Simulation summary

| formula | space group | method | result |
|---|---|---|---|
| CeAl4 | I4/mmm | RPBE | largest spin moment on one atom 0.690 μB |
| YGaAl2N4 | C2/m | GGA-PBEsol | mean distance from the Ga site to its 6 nearest neighbours 2.188 Å |